DFT results

- trigonal ordered Hg$_{0.75}$Zn$_{0.25}$Se (P3m1): PBEsol volume 27.3 Å3/atom
- trigonal ZrSnS$_{3}$Se (P3m1), -2.4% (0001) biaxial strain: PBE+D3(BJ) volume 22.2 Å3/atom
- monoclinic Hf$_{2}$Ta$_{3}$C$_{5}$ (C2/m), -3% uniaxial strain parallel to [010]: PET-MAD-S 1.6 (machine-learned potential) volume 11.3 Å3/atom
- L11 NiCu: r2SCAN volume 10.9 Å3/atom